α-cristobalite SiO2(101) with 4.9 single silanols per nm², reaction O-Al(iBu)2* → O-AlH(iBu)* + Me2C=CH2 (β-hydride elimination; following O-H* + Al(iBu)3 → O-Al(iBu)2* + isobutane; the grafted Al is bonded to one O and one OH of the surface), 1.63 nm² cell | transition-state theory on HSE06-D3(BJ)//r²SCAN+rVV10 with a CCSD(T) cluster correction (remark: not checked against measurements; a higher saddle may lie on the way; the products lie above the transition state) | log10 of the rate constant of crossing the barrier in s⁻¹ (100 °C) -11.9 | log10 of the rate constant of crossing the barrier in s⁻¹ (200 °C) -6.5 | log10 of the rate constant of crossing the barrier in s⁻¹ (300 °C) -3.0 | log10 of the rate constant of crossing the barrier in s⁻¹ (400 °C) -0.5